Calculated properties

compound  symmetry  system  method  remark  result
clean (-111)-oriented monoclinic ZrO2 surface  -  Si atom (bonded to 4 H, and to O of the surface) of intact adsorbed SiH4, adsorbed at an areal density of 0.75/nm²  HSE06 ΔSCF on r²SCAN+rVV10 geometries  not checked against measurements; at best metastable, as a reacted form is lower  Si 2p3/2 binding energy shift relative to Si bonded to 4 H in gas-phase SiH4 -1.46 eV
MoOCl3* → MoCl3* + O* on Mo(110) already carrying 10.7 × 10¹⁴ CO/cm²  -  A = 1.12 nm²  harmonic transition-state theory on RPBE//rev-vdW-DF2  an adsorbed state may be short-lived; it may split as it lands; the saddle has no imaginary mode on a rigid slab; an earlier saddle may be higher; may be too fast, as any rise to the separated fragments isn't counted; the reactant is unbound in this method, so this means little  log10 k_fwd (s⁻¹) at 200 °C 10.1; log10 k_fwd (s⁻¹) at 300 °C 10.5; log10 k_fwd (s⁻¹) at 400 °C 10.7
hexagonal wurtzite Ga0.67Sc0.33N(0001) slab between the Si-terminated (111) surfaces of two CoSi2 electrodes shorted together  -  8 cation planes thick, ordered alloy with zigzag chains of the rarer cation, fluorite-type CoSi2 strained to fit the film, abrupt single-domain model, at the interface that the polarization points toward  r²SCAN+rVV10  not checked against measurements  2D density of Ga(film)···Si(electrode) close contacts 7.0 per nm²; minimum distance between Ga in the film and Si in the electrode 2.52 Å; avg. contact length, film Ga to electrode Si 2.57 Å; 2D density of Sc(film)···Si(electrode) close contacts 9.4 per nm²; minimum distance between Sc in the film and Si in the electrode 2.71 Å; avg. contact length, film Sc to electrode Si 3.08 Å
OH/H-terminated AlN(10-10) (one OH on each surface Al, one H on each surface N)  -  band of the symmetric Hf-N stretch of N bonded to two C and Hf (mixed with the rock of CH3 bonded to N; symmetric N-C stretch of CH3 bonded to N; one mode per cell) at the reacting site after the step O-H* + Hf(NMe2)4 → O-Hf(NMe2)3* + HNMe2, simulation cell of 0.9 nm²  r²SCAN+rVV10  the product may have lower forms  d_avg of the bonds involved in the stretching mode 2.057 Å
amorphous In-Ga-Zn oxide (In:Ga:Zn = 2:3:1)  -  Zn atom (bonded to 4 O at 1.92 to 2.08 Å), defect-free, quenched sample 8  HSE06 on r²SCAN geometries  such values missed their lab check; a learned potential made the glass  electric quadrupole interaction constant C_Q(⁶⁷Zn) 14.7 MHz
gaseous Fe(CO)3  -  name: tricarbonyliron  binary-encounter-Bethe (BEB) theory on Hartree-Fock orbitals with an ωB97M-V threshold  not checked against measurements  electron-impact TICS at 8 eV 0.0269 Å²; electron-impact TICS at 10 eV 0.226 Å²; electron-impact TICS at 12 eV 0.560 Å²; electron-impact TICS at 15 eV 1.12 Å²
hydrogen-terminated Si(110) surface with one H atom bonded to each topmost Si  -  reaction Si-H* + Si2Cl6 → Si-Si(SiCl3)Cl2* + HCl (ligand exchange on a hydrogen-ended surface; SiCl3 = trichlorosilyl), simulation cell of area 1.25 nm²  r²SCAN+rVV10  -  outward dipole moment of the cell at the transition state relative to the unreacted surface -0.38 e Å; Hirshfeld charge on the reacting H atom in the transition state -0.01 e; Hirshfeld charge on the reacting Cl atom in the transition state -0.13 e; post-step minus pre-step surface dipole moment per cell (outward positive, any released gas excluded) -0.33 e Å
near-interface N_O in an a-Al2O3/a-InGaZnO4 stack  -  6.5 angstroms inside the InGaZnO4 (amorphous) from interface 1  HISS  one site in one model; a metastable level in HSE06; the glass itself may hold the carrier; includes a wider rearrangement of the stack; a lower state of another sort isn't counted; an unsure charge correction; its depth differs with its charge; the same calculation in HSE06 missed its lab check  Fermi level above the amorphous InGaZnO4 VBM at which charge states +6 and +5 have equal formation energy 0.60 eV; Fermi level above the amorphous InGaZnO4 VBM at which charge states +5 and +4 have equal formation energy 2.57 eV
bixbyite In2O3  Ia-3  vanadium (V, which isn't a vacancy) on In's site, charge +1, spin 1/2, on the In site with 6 O at a mean 2.19 Å, about C2 symmetry  DD-PBE0 on HSE06 geometries  -  integrated spin density summed over all In sites 0.02 electrons; integrated spin density summed over all O sites -0.02 electrons; integrated spin density summed over all V sites 1.00 electrons
As2Se3  #12  Ni at an interstitial site  r²SCAN+rVV10 with HSE06 band edges  a lower state may be missing; less sure for a partly filled d or f shell; a charge may not be stable; this method missed its lab check  (+/2+) thermodynamic transition level above the valence band edge 0.38 eV; (+/2+) thermodynamic transition level below the conduction band edge 0.68 eV
amorphous In-Ga-Zn-O (In:Ga:Zn = 2:1:2)  -  O atom (of a hydroxyl; neighbours Zn at 1.97 Å (which has 4 O), In at 2.10 Å (5 O); H at 0.974 Å; 0.97 Å from the defect) at an O vacancy holding two H (charge +2; as one H on metal and a hydroxyl; the missing O was bonded to 3 In and 1 Zn; nearest metals Zn at 1.9 Å, In at 2.1 Å, In at 2.2 Å, Ga at 3.7 Å and In at 3.8 Å)  LAK ΔSCF on r²SCAN geometries  a learned potential made the glass; without the cell's charged background, about 0.2 eV higher per unit of positive charge  EB(O 1s) − ⟨EB(O 1s, defect-free film)⟩ 2.04 eV
amorphous indium zinc oxide with an atomic In:Zn ratio of 1:1  -  Zn atom (bonded to 5 O; to 4 O without the defect; 2.31 Å from the defect) at interstitial H (charge +1; as a hydroxyl; nearest metals Zn at 2.3 Å, Zn at 2.3 Å, Zn at 2.6 Å, In at 2.6 Å and In at 2.8 Å)  DFT (r2SCAN)  such values missed their lab check; a learned potential made the glass  electric quadrupole interaction constant C_Q(⁶⁷Zn) -22.0 MHz; EFG asymmetry parameter η 0.66